Calculated properties

[DFT-r2SCAN] diamond cubic Si in Fd-3m, self-trapped electron (remark: no self-trapped carrier was found): trapping energy E_trap = 0.00 eV
[DFT-r2SCAN] TiHfN2 in I41/amd, Hf–Ti antisite pair, charge: 0: defect formation energy E_form of a closely spaced antisite pair = -0.03 eV
[DFT-HSE06] Mo4Nd2TlLiO16 in C2/c, H at an interstitial site (H_{i}) (remark: 4f levels left out): (+1/0) thermodynamic transition level above the valence band edge = 2.42 eV, (+1/0) thermodynamic transition level below the conduction band edge = 1.39 eV
[DFT-r2SCAN] CaZnO2 in Pna21, (110) surface, ending in Ca over O and Zn, from the bulk band edges: E_vac − E_VBM = 4.77 eV